When La substituting for Sr (next to 2 Mg and 5 Zn) in Sr4MgZn3 (Pmm2) (1 in 16) is calculated with HSE06, the density of states within about 0.4 eV of the Fermi level is 0.790 states/eV per atom.
When a neutral Mn vacancy (site 2 of 2) in YMn2Si (R3m) (32-atom cell) is calculated with r2SCAN (remark: doubtful), the density of states within about 0.4 eV of the Fermi level is 0.600 states/eV per atom, the spin polarisation near the Fermi level is -1.15 %, the net spin moment of the cell is 17.41 μB and the largest spin moment on one atom is 3.267 μB.
We ran HSE06 on kotulskite (PdTe) (No. 194) and found that its density of states within about 0.4 eV of the Fermi level is 0.412 states/eV per atom.
When a neutral Si-on-Ni antisite in ScRuNiSi2 (I-4m2) (25-atom cell) is calculated with r2SCAN, the density of states within about 0.4 eV of the Fermi level is 0.469 states/eV per atom.
We ran r2SCAN on a V_Nb^{×} center in ZrNbMn4 intermetallic (No. 216) (calculated in a cell of 24 atoms) and found that its density of states within about 0.4 eV of the Fermi level is 0.905 states/eV per atom, its spin polarisation near the Fermi level is 5.46 %, its net spin moment of the cell is 27.69 μB and its largest spin moment on one atom is 2.556 μB.
We ran r²SCAN+D3(BJ)-ATM on an Au_Pt^{×} center in PtAu intermetallic (No. 129) (calculated in a cell of 36 atoms) and found that its density of states within about 0.4 eV of the Fermi level is 0.737 states/eV per atom.
We ran r²SCAN+D3(BJ)+SOC on a Sb_V center in Cu3Au-type VIr3 (1/8 substitution) and found that its density of states within about 0.4 eV of the Fermi level is 0.572 states/eV per atom.
When TiMo2NbTe4Se4 (Pm) is calculated with mBEEF, the density of states within about 0.4 eV of the Fermi level is 0.576 states/eV per atom.
We ran rev-vdW-DF2 on Hf2FeSi2 (C2/m) and found that its density of states within about 0.4 eV of the Fermi level is 0.570 states/eV per atom.
We ran PBEsol on a Li_Au center (next to 5 Au, 4 Ca and 1 Sc) in CaScAu4 intermetallic (No. 123) (1/16 substitution) and found that its density of states within about 0.4 eV of the Fermi level is 0.465 states/eV per atom.
When a Co_Rh center in calcium yttrium rhodium germanide (CaYRh4Ge4) (No. 65) (1/12 substitution) is calculated with r2SCAN, the density of states within about 0.4 eV of the Fermi level is 0.433 states/eV per atom.
We ran r²SCAN+rVV10+SOC on a Zn_In center in indium aluminum carbide (InAl2C) (No. 194) (1/8 substitution) and found that its density of states within about 0.4 eV of the Fermi level is 0.169 states/eV per atom.